Simulation summary

- Al3Os2 (space group #139), Al monovacancy (V_Al), multiplicity 2, point symmetry D_4h: r2SCAN relaxation volume in a 125-site supercell -3.8 Å^3
- cubic diamond (C), Co interstitial defect (Co_i), most stable configuration on the diffusion path: HSE06 (remark: a rival form or path lies close; the same calculation in r2SCAN missed its lab check) Ω_rel at q = 0 15.8 Å^3
- zincblende SiC, B-for-Si substitution (B_Si), ground-state configuration in each charge state: r2SCAN (remark: not checked against measurements) relaxation volume of the defect with charge -1, electron chemical potential at the VBM -6.1 Å^3, relaxation volume in charge state -1 with the Fermi level at the conduction band minimum -5.7 Å^3, sensitivity of the defect formation energy to biaxial tensile strain in the (001) plane, charge state -1, electron chemical potential at the VBM 118 meV/%, rate of change of formation energy with axial tensile strain, stress applied along [110] only, charge -1, electron chemical potential at the valence band maximum 62 meV/%
- bixbyite In2O3, O self-interstitial (O_i), ground-state configuration in each charge state: r2SCAN (remark: not checked against measurements) Ω_rel at q = 0 8.0 Å^3, lowest (most negative or least positive) strain derivative of the formation energy among defect orientations, (001) biaxial tension, q = 0 -107 meV/%, largest (most positive or least negative) strain derivative of the formation energy among defect orientations, (001) biaxial tension, q = 0 -55 meV/%, rate of change of the formation energy with uniaxial-stress tensile strain along [110], q = 0, lowest value over orientations -66 meV/%, dE_f/dε for uniaxial stress ∥ [110] (ε > 0 in tension, q = 0, max. over orientations) -6 meV/%
- ZnGaInO4 (space group #10), Hf–vacancy complex (Hf_In–V_Ga), ordered cation distribution, stable (not metastable) configuration for each charge state: HSE06 (remark: not checked against measurements) relaxation volume of the defect with charge -2, electron chemical potential at the VBM 2.4 Å^3, relaxation volume in charge state -2 with the Fermi level at the conduction band minimum -4.9 Å^3, sensitivity of the defect formation energy to biaxial tensile strain in the (001) plane, charge state -2, electron chemical potential at the VBM -221 meV/%, rate of change of formation energy with axial tensile strain, stress applied along [100] only, charge -2, electron chemical potential at the valence band maximum -30 meV/%
- TaSi2 (space group P6222), B on Si's site: r2SCAN relaxation volume in a 243-site supercell -5.7 Å^3, shortest defect–Si distance 2.43 angstrom, QTAIM charge of the B defect atom -0.77 e
- diamond cubic Si (space group Fd-3m), B on Si's site next to interstitial O, in its lowest form at each charge: HSE06 relaxation volume of the defect with charge -1, electron chemical potential at the VBM -6.1 Å^3, relaxation volume in charge state -1 with the Fermi level at the conduction band minimum -3.3 Å^3, lowest (most negative or least positive) strain derivative of the formation energy among defect orientations, (001) biaxial tension, charge state -1, Fermi level at the valence band maximum 38 meV/%, largest (most positive) strain derivative of the formation energy among defect orientations, (001) biaxial tension, charge state -1, Fermi level at the valence band maximum 52 meV/%, strain derivative of the defect formation energy for uniaxial stress along [110] (tensile strain positive), charge state -1, EF at the VBM, minimum over defect orientations -35 meV/%, maximum strain derivative of the defect formation energy over orientations, uniaxial tension along [110], charge state -1, Fermi level at the VBM 79 meV/%
- rutile GeO2 (space group P42/mnm), Co on Ge's site, in its lowest form at each charge: r2SCAN (remark: not checked against measurements) Ω_rel at q = 0 -1.9 Å^3
- monoclinic Ga2O3, vacancy–vacancy complex (V_Ga–V_O), ground-state configuration in each charge state: DD-r2SCAN (remark: not checked against measurements) Ω_rel at q = 0 -3.8 Å^3
- ZB GaAs, As-on-Ga antisite (As_Ga), ground-state configuration in each charge state: DD-r2SCAN relaxation volume of the defect with charge +1, electron chemical potential at the VBM 8.5 Å^3, relaxation volume in charge state +1 with the Fermi level at the conduction band minimum 26.8 Å^3, sensitivity of the defect formation energy to biaxial tensile strain in the (001) plane, charge state +1, electron chemical potential at the VBM -46 meV/%, rate of change of formation energy with axial tensile strain, stress applied along [110] only, charge +1, electron chemical potential at the valence band maximum -22 meV/%
- hexagonal GaN, K-for-Ga substitution (K_Ga), ground-state configuration in each charge state: DD-r2SCAN (remark: not checked against measurements) relaxation volume of the defect with charge -2, electron chemical potential at the VBM 15.7 Å^3, relaxation volume in charge state -2 with the Fermi level at the conduction band minimum 3.6 Å^3, sensitivity of the defect formation energy to biaxial tensile strain in the (001) plane, charge state -2, electron chemical potential at the VBM -291 meV/%, rate of change of formation energy with axial tensile strain, stress applied along [100] only, charge -2, electron chemical potential at the valence band maximum -98 meV/%
- RuAl (space group Pm-3m), F on Al's site: r2SCAN relaxation volume in a 216-site supercell -0.9 Å^3, shortest defect–Ru distance 2.23 angstrom, displacement of the F defect atom from its site center 0.59 angstrom, QTAIM charge of the F defect atom -0.68 e
- zincblende Si0.5Ge0.5, Li interstitial defect (Li_i), chemically ordered alloy, most stable configuration on the diffusion path: PBEsol (remark: a rival form or path lies close; not checked against measurements) relaxation volume of the defect with charge +1, electron chemical potential at the VBM 7.5 Å^3, relaxation volume in charge state +1 with the Fermi level at the conduction band minimum 4.4 Å^3
- zinc-blende GaP (space group F-43m), interstitial N, in the lowest form on its migration path: r2SCAN (remark: not checked against measurements) Ω_rel at q = 0 11.0 Å^3
- Al3Pt2 (space group #164), O interstitial defect (O_i): r2SCAN relaxation volume in a 180-site supercell 9.8 Å^3, shortest defect–Al distance 1.74 angstrom, QTAIM charge of the O defect atom -1.51 e
- zincblende GaSb, H interstitial defect (H_i), most stable configuration on the diffusion path: HSE06 (remark: a rival form or path lies close; not checked against measurements) relaxation volume of the defect with charge +1, electron chemical potential at the VBM 16.0 Å^3, relaxation volume in charge state +1 with the Fermi level at the conduction band minimum 40.5 Å^3
- quartz (SiO2) (space group #154), B–Cu complex (B_Si–Cu_i), ground-state configuration in each charge state: r2SCAN (remark: not checked against measurements) Ω_rel at q = 0 -4.0 Å^3, biaxial strain coefficient of the formation energy, (001) plane, tensile strain positive, charge state q = 0 -2 meV/%, rate of change of the formation energy with uniaxial-stress tensile strain along [100], q = 0, lowest value over orientations -24 meV/%, dE_f/dε for uniaxial stress ∥ [100] (ε > 0 in tension, q = 0, max. over orientations) 15 meV/%
- AlCu (space group #12), Ti-for-Al substitution (Ti_Al), 4i Wyckoff site of Al, closest atom Cu at a distance of 2.43 Å, unit cell with β = 125°: r2SCAN relaxation volume in a 240-site supercell 2.8 Å^3, shortest defect–Cu distance 2.50 angstrom, displacement of the Ti defect atom from its site center 0.10 angstrom, QTAIM charge of the Ti defect atom 1.29 e
- sapphire (Al2O3), Sn-for-Al substitution (Sn_Al), ground-state configuration in each charge state: r2SCAN (remark: not checked against measurements) relaxation volume of the defect with charge -1, electron chemical potential at the VBM 17.0 Å^3, relaxation volume in charge state -1 with the Fermi level at the conduction band minimum 9.1 Å^3, sensitivity of the defect formation energy to biaxial tensile strain in the (001) plane, charge state -1, electron chemical potential at the VBM -640 meV/%, rate of change of formation energy with axial tensile strain, stress applied along [100] only, charge -1, electron chemical potential at the valence band maximum -226 meV/%
- Ta (space group #229), Ta vacancy diffusion, native-atom diffusion, not impurity diffusion: r2SCAN relaxation volume in the lowest-energy state -7.5 Å^3, relaxation volume at the saddle point -7.2 Å^3
- monoclinic HfO2 (space group #14), B interstitial defect (B_i), ground-state configuration in each charge state: DD-r2SCAN (remark: not checked against measurements) relaxation volume of the defect with charge +3, electron chemical potential at the VBM 4.9 Å^3, relaxation volume in charge state +3 with the Fermi level at the conduction band minimum 8.6 Å^3, sensitivity of the defect formation energy to biaxial tensile strain in the (001) plane, charge state +3, electron chemical potential at the VBM -5 meV/%, rate of change of formation energy with axial tensile strain, stress applied along [100] only, charge +3, electron chemical potential at the valence band maximum 100 meV/%
- Ta2AlC (space group P63/mmc), Al migration by the vacancy mechanism, self-diffusion: r2SCAN relaxation volume in the lowest-energy state -1.0 Å^3, relaxation volume at the saddle point 0.9 Å^3
- Al3Sc (space group Pm-3m), Zn on Al's site: r2SCAN relaxation volume in a 216-site supercell -1.3 Å^3, shortest defect–Al distance 2.87 angstrom, QTAIM charge of the Zn defect atom -0.77 e
- PdSi (space group #62), Cl-for-Si substitution (Cl_Si): r2SCAN relaxation volume in a 192-site supercell 9.8 Å^3, shortest defect–Pd distance 2.51 angstrom, displacement of the Cl defect atom from its site center 0.31 angstrom, QTAIM charge of the Cl defect atom -0.53 e